Calculated properties

With HSE06, we obtain for Na on Hf's site in monoclinic HfO2 [P21/c] (net spin 1 μB at charge 0 and 0 μB at charge -1, in a metastable form at charge 0) (remark: from an extrapolated curve; such barriers missed their lab check, and real ones can be far lower) a Marcus barrier height for electron trapping at the defect with charge 0 of 2.05 eV.
With r²SCAN, we obtain for Fᵢ in GaInO₄Zn [P2/m] (no cation disorder, net spin moment 3 μB in charge state +2 and 2 μB in charge state +1, charge state +1 being a metastable configuration) (remark: the same atoms are lower as another defect; one charge would lose its carrier to a band; depends on the cell's size; such barriers missed their lab check, and real ones can be far lower) a Marcus barrier for hole capture in charge state +1 of 0.36 eV.
Calculations on S_Si in zinc blende Si₀.₅Ge₀.₅ (ordered alloy, total magnetic moment 1 μB for q = +1 and 0 μB for q = 0) with DD-r²SCAN (remark: such barriers missed their lab check, and real ones can be far lower) yield a Marcus barrier height for electron trapping at the defect with charge +1 of 1.08 eV.
With HISS, we obtain for the As_Si-V_C complex in 4H-CSi (on a hexagonal Si lattice site and a quasi-cubic C lattice site, total spin moment 0 μB in the +3 charge state and 1 μB in the +2 charge state) (remark: the pair isn't bound at some charges; other motions may carry the capture; such barriers missed their lab check, and real ones can be far lower) a Marcus barrier height for electron trapping at the defect with charge +3 of 1.72 eV.
Calculations on Si_N in GaN (total magnetic moment 0 μB for q = +5 and 1 μB for q = +4) with HSE06 (remark: it has rearranged away from the named sites; one charge is never the lowest (negative U); the same atoms are lower as another defect; an unsure charge correction; the carrier changes its orbital on the way; such barriers missed their lab check, and real ones can be far lower) yield a Marcus barrier height for electron trapping at the defect with charge +5 of 0.69 eV, a classical hole capture barrier at charge +4 from the configuration coordinate diagram of 0.00 eV and a Marcus barrier for hole capture in charge state +4 of 0.01 eV.
Calculations on Tiᵢ in beta-N₄Si₃ (total magnetic moment 3 μB for q = +1 and 2 μB for q = 0) with DD-r²SCAN (remark: one charge is never the lowest (negative U); the carrier changes its orbital on the way; such barriers missed their lab check, and real ones can be far lower) yield a Marcus barrier height for electron trapping at the defect with charge +1 of 0.03 eV.
Calculations on the Sn_Si-Siᵢ complex in Si (total magnetic moment 0 μB for q = +2 and 1 μB for q = +1) with HISS (remark: one charge is never the lowest (negative U); other motions may carry the capture; the carrier changes its orbital on the way; such barriers missed their lab check, and real ones can be far lower) yield a Marcus barrier height for electron trapping at the defect with charge +2 of 0.06 eV.
With HISS, we obtain for a vacancy of In in bixbyite In2O3 [Ia-3] (on the In site with 6 O neighbours at a mean 2.19 Å, net spin 3 μB at charge +2 and 2 μB at charge +1) (remark: the same atoms are lower as another defect; the spin is unsure; such barriers missed their lab check, and real ones can be far lower) a Marcus barrier height for electron trapping at the defect with charge +2 of 0.30 eV.